crystal & symmetry & method & result \\
\hline
HoSe$_{2}$ & P4/nmm & DFT-r2SCAN & 400–700 nm absorption cross section per volume of a sphere in water in the small-particle limit 25 μm²/μm³; 700–1350 nm absorption cross section per volume of a sphere in water in the small-particle limit 4.0 μm²/μm³ \\
CsIrO$_{6}$Po & Imma & DFT-r2SCAN & DOS at the Fermi level 0.22 per eV per atom \\
C$_{19}$H$_{18}$OS & P$\bar{1}$ & r2SCAN+rVV10 shifted to the HSE06 gap & absorption threshold for vertical transitions at α = 1 μm⁻¹ 3.16 eV; calculated E$_{onset}$ − E$_{g}$ 0.07 eV; absorption threshold for vertical transitions at α = 10 μm⁻¹ 3.17 eV; direct optical absorption coefficient α at λ = 589 nm 0.00 per μm; ideal solar conversion efficiency of a 0.5 micron thick PV cell without phonon-assisted absorption 2.5 % \\
Cl$_{6}$CrSnTl & P312 & r2SCAN+U+rVV10 & average chromium spin moment with its induced spin polarisation included 3 Bohr magnetons \\
N$_{5}$Rb & Pmmn & DFT-HSE06 & calculated lowest direct bandgap 4.46 eV; calculated band gap with SOC 4.43 eV \\
Ba2FeInO6 & Fm-3m & r2SCAN+U & interband part of Im ε(ω) at a photon energy of 0.5 eV 1.7; interband part of Im ε(ω) at a photon energy of 0.75 eV 7.9; interband part of Im ε(ω) at a photon energy of 1 eV 16; interband part of Im ε(ω) at a photon energy of 1.25 eV 11; interband part of Im ε(ω) at a photon energy of 1.5 eV 5.2; interband part of Im ε(ω) at a photon energy of 2 eV 2.1 \\
Bi$_{2}$Sn$_{3}$ & Immm & r2SCAN+rVV10 & average Bader charge of Sn 0.08 e; average Bader charge of Bi -0.12 e \\
In$_{5}$Y$_{4}$Zn$_{2}$ & P2/m & DFT-r2SCAN & atomic volume 24.5 Å3/atom \\
CuF$_{8}$Sr$_{2}$ & P$\bar{1}$ & DFT-r2SCAN & CBM effective mass 11.00 mₑ \\
BiCu$_{2}$Rb$_{4}$Sb & Amm2 & r2SCAN+rVV10 & shortest Cu–Sb bond length 2.48 Å; shortest Cu–Bi bond length 2.58 Å; shortest Rb–Cu bond length 3.58 Å; first-neighbor distance r(Rb–Rb) 3.59 Å \\
Pd4Pt4Te & I4/mmm & DFT-r2SCAN & C$_{11}$ 276 GPa; C$_{12}$ 147 GPa; C$_{13}$ 184 GPa; C$_{33}$ 247 GPa; C$_{44}$ 67.4 GPa; C$_{66}$ 26.8 GPa \\
Ag$_{2}$Al$_{6}$F$_{34}$Sr$_{7}$ & C2/m & r2SCAN+SOC & r²SCAN bandgap including SOC 3.70 eV \\
KO$_{8}$V$_{4}$ & C2/m & r2SCAN+U & electron DOS mass m$_{de}$ 2.1 mₑ; effective density of states in the conduction band at 300 K 7.5e+19 cm^-3; energy difference from the first conduction band to the next with the same spin 0.14 eV; opposite-spin CB edge relative to the overall CB minimum 0.94 eV; hole effective mass m$_{p}$* 5.8 mₑ; m$_{h}$* (DOS) 4.7 mₑ \\
CuLi$_{4}$O$_{6}$Os & C2 & DFT-r2SCAN & atomic volume 8.8 Å3/atom \\
InMgY$_{6}$ & P4/mmm & DFT-r2SCAN & shortest Y–In bond length 3.46 Å; first-neighbor distance r(Y–Y) 3.46 Å; shortest Y–Mg bond length 3.47 Å \\
CrO$_{5}$Se & P$\bar{1}$ & DFT-r2SCAN & m$_{e}$* along c 0.20 mₑ; [1$\bar{1}$0]-direction electron mass 20 mₑ \\